Task: estimate the optB88-vdW result for Ca2BaSeO6 [R-3, no. 148] (biaxial ε∥ = +2%, (0001) plane).
Answer: atomic volume 15 A^3/atom

Q: What does DFT (r2SCAN) give for PdO2F [C222_1, no. 20]?
A: The ΔHf is -0.6 eV atom⁻¹.

Q: What does DFT (r2SCAN) give for Sr4Pd4Sb3As [Imm2] (remark: doubtful)?
A: The density of states N(E) averaged over approximately EF ± 0.4 eV is 0.608 states/eV per atom.

Task: estimate the DFT (PBEsol) result for InScNa2Br6 [R3, no. 146].
Answer: lowest zone-center optical phonon frequency (negative if imaginary) 38.87 cm-1, ⟨ε∞⟩ 4.117 and orientationally averaged refractive index in the long-wavelength limit 2.029

Task: estimate the DFT (r2SCAN) result for Al5GaP6 [Pmm2, no. 25] (remark: without LO-TO splitting).
Answer: top zone-centre optical mode 465 cm-1

Task: estimate the DFT (r2SCAN) result for CoCs2Cl4F2 [I4/mmm, no. 139] (remark: doubtful: the run may have ended in a false, metastable or unconverged electronic or spin state).
Answer: ρ 3.432 g/cm^3, ⟨dNN⟩ 2.416 Å, c 10.53 Å, mean nearest-neighbour distance of F 1.827 Å and mean nearest-neighbour distance of Cl 2.316 Å

Task: estimate the HSE12 result for NbMg2O3 [C2/m, no. 12] (keeping the Mg2VO3 lattice) (remark: doubtful: a missing or small moment may come from starting with too little spin, or none).
Answer: density of states N(E) averaged over approximately EF ± 0.4 eV 0.132 states/eV per atom

Q: What does LDA+U give for Ti3TaC [Pm-3m]?
A: The density of states N(E) averaged over approximately EF ± 0.2 eV is 0.909 states/eV per atom.

Q: What does TM give for SnTiTe4 [P3m1, no. 156] (biaxial ε∥ = +0.75%, (0001) plane)?
A: The density of states N(E) averaged over approximately EF ± 0.2 eV is 0.488 states/eV per atom.

Task: estimate the hybrid DFT (HSE06) result for SrHfO3 (strontium hafnate) [R-3, no. 148].
Answer: lattice constant a 5.647 Å, c 16.10 Å, ρ 7.039 g/cm^3, ⟨dNN⟩ 2.134 Å and average nearest-neighbor distance around Sr (CN = 6) 2.534 Å
Experimentally, SrHfO3 (orthorhombic perovskite, Pnma) has a density of 7.6 g/cm³.

Task: estimate the hybrid DFT (HSE06) result for K3TaSeTe3 [R3m] (+1.6% uniaxial strain along [1-100]) (remark: without LO-TO splitting).
Answer: top zone-centre optical mode 285 cm-1

Task: estimate the WC result for La2Y3Ta2O12 [C2/m] (remark: doubtful: it includes the strain energy of another functional's geometry).
Answer: La5Ta2O12–Y5Ta2O12 mixing energy (C2/m endmembers as reference) 24.86 meV per atom